{"compound": "hexagonal ScBe5", "space_group": "#191", "method": "isotropic Eliashberg theory in PBEsol", "Tc (isotropic Migdal–Eliashberg) [K]": 0.0}
{"compound": "orthorhombic Er2NiGe6", "space_group": "#38", "method": "a learned potential, quasi-harmonic to first order, on a structure that the potential relaxed and DFT didn't", "MLIP-predicted CLTE at T = 300 K, averaged over the three axes [×10⁻⁶ K⁻¹]": 13.5, "mean Grüneisen constant at 300 K using a machine-learned force field": 1.74, "αV KT (300 K, ML potential) [MPa/K]": 3.69, "linear thermal expansion coefficient along the a axis at 300 K from a machine-learning potential [×10⁻⁶ K⁻¹]": 18.8, "linear thermal expansivity parallel to b at T = 300 K (machine-learned force field) [×10⁻⁶ K⁻¹]": 14.7, "thermal expansion coefficient along the c axis at 300 K from a machine-learned potential [×10⁻⁶ K⁻¹]": 6.8}
{"compound": "rhombohedral Na2AgAsCl6", "space_group": "#146", "method": "r2SCAN+rVV10", "low-frequency dielectric constant": 14.8}
{"compound": "orthorhombic Cs2Au3Hg", "space_group": "#51", "method": "r2SCAN+rVV10", "density [g/cm3]": 9.63, "ΔE vs. competing phases [meV/atom]": 33, "cohesive energy (E_coh) [eV per atom]": 2.55, "DOS at the Fermi level [per eV per atom]": 0.30}
{"compound": "tetragonal LiGa2Al2", "space_group": "#139", "system": "wavelength: 250, thickness: 10", "method": "DFT-PBEsol", "plasma energy (minimum over polarisation directions) [eV]": 3.31, "intermediate principal plasma energy normalized to the largest": 1, "reflectance at 250 nm [%]": 78, "negative of the ratio of the real to the imaginary part of the permittivity at 250 nm": 2.28, "L* colour parameter": 85, "a* (redness/greenness)": -4}
{"compound": "trigonal SnNbS4", "space_group": "#164", "method": "r2SCAN, from the optical spectrum", "plasma frequency of the conduction electrons [eV]": 2.06}
{"compound": "orthorhombic trilithium niobate (Li3NbO4)", "space_group": "#63", "method": "DFT (r2SCAN)", "magnetization M [μB/atom]": 0.00}
{"compound": "tI-Na2ZnSn5", "method": "DFT (r2SCAN)", "magnetization M [μB/atom]": 0.00}
{"compound": "orthorhombic MgTi4N5", "space_group": "#71", "method": "DFT (r2SCAN)", "volume per atom [Å³/atom]": 9.5}
{"compound": "cubic BaZn2", "space_group": "#227", "method": "r2SCAN+rVV10", "density [g/cm3]": 6.06, "cohesive energy (E_coh) [eV per atom]": 1.96, "DOS at the Fermi level [per eV per atom]": 1.193}
{"compound": "orthorhombic CsIO2", "space_group": "#38", "method": "DFT (r2SCAN)", "ε_elec from r2SCAN": 3.64}
{"compound": "orthorhombic SrZn2Ge2O7", "space_group": "#31", "method": "DFT (r2SCAN)", "formation enthalpy [eV per atom]": -2.01}
{"compound": "monoclinic AuSiSb", "space_group": "#9", "method": "r2SCAN+D4", "density [g/cm3]": 8.14}
{"compound": "monoclinic HB4O5F3", "space_group": "#7", "method": "DFT (r2SCAN)", "volume per atom [Å³/atom]": 8.8}
{"compound": "tetragonal Ti2NbW3O7", "space_group": "#99", "method": "DFT (r2SCAN)", "density [g/cm3]": 9.79, "ΔE vs. competing phases [meV/atom]": 455, "cohesive energy (E_coh) [eV per atom]": 6.56, "DOS at the Fermi level [per eV per atom]": 0.48}
{"compound": "orthorhombic barium digermanide", "method": "r2SCAN, of the electrons alone, at long wavelengths", "optical anisotropy Δn": 0.126, "refraction index": 3.467}